Calculated properties

Compound & Case & Functional & Remark & E_B(Ni 2p3/2) − E_B(substrate Ni 2p3/2) [eV] \\
\hline
bare NiSi (010) substrate (Pnma axes, b < a, c) & surface Ni atom (bonded to 4 Si, and to 2 C of the adsorbate; 0.2 Å above the adsorbate-free surface's top heavy atom) beside intact adsorbed aniline, coverage 0.89 per nm² & RPBE ΔSCF on r²SCAN+rVV10 geometries & its lab check passed, but had no case like this; the thin slab distorts; the surface is metastable, as it has a lower form & -0.55 \\